First-principles data

gaseous BMe3(thf), name: trimethyl(tetrahydrofuran)boron | PBE0-D3(BJ)//ωB97X-D3(BJ) (remark: not checked against measurements) | vertical IP: 9.10 eV | ionization energy (adiabatic): 7.84 eV
gaseous Mg(NEtMe)2, name: bis(ethylmethylamido)magnesium | r2SCAN-D4//ωB97X-D3(BJ) (remark: not checked against measurements) | vertical IP: 6.40 eV | ionization energy (adiabatic): 6.41 eV | adiabatic electron affinity (AEA): 0.44 eV | vertical photodetachment energy of the anion: 1.16 eV
gaseous Co(CO)2(NO)(PMe3), name: dicarbonyl(nitrosyl)(trimethylphosphine)cobalt | B2GP-PLYP-D3(BJ)//ωB97X-D3(BJ) (remark: not checked against measurements) | vertical IP: 7.16 eV | ionization energy (adiabatic): 6.85 eV | adiabatic electron affinity (AEA): -0.02 eV | vertical photodetachment energy of the anion: 0.74 eV
gaseous Ni(vtms)(CO)3, name: tricarbonyl(vinyltrimethylsilane)nickel | PBE0-D3(BJ)//ωB97X-D3(BJ) (remark: not checked against measurements; the double hybrid and the other functionals disagree) | vertical IP: 7.62 eV | ionization energy (adiabatic): 7.24 eV | EA_ad (rearranged anion structure): 0.42 eV | vertical detachment energy of the isomerized anion: 1.34 eV
gaseous Fe(C6H6)(C4H6), name: (benzene)(butadiene)iron | B2GP-PLYP-D3(BJ)//ωB97X-D3(BJ) (remark: not checked against measurements; the double hybrid and the other functionals disagree; spin-contaminated) | vertical IP: 7.58 eV | ionization energy (adiabatic): 7.35 eV
gaseous SbMe2(NEtMe), name: (ethylmethylamido)dimethylantimony | r2SCAN-D4//ωB97X-D3(BJ) (remark: not checked against measurements) | vertical IP: 7.47 eV | ionization energy (adiabatic): 6.86 eV
gaseous PtCp(OH), name: (cyclopentadienyl)(hydroxo)platinum | CCSD(T)//ωB97X-D3(BJ) (remark: not checked against measurements) | vertical IP: 8.25 eV | ionization energy (adiabatic): 7.49 eV | vertical electron affinity EA_v: 0.85 eV | EA_ad (rearranged anion structure): 1.54 eV | vertical detachment energy of the isomerized anion: 2.36 eV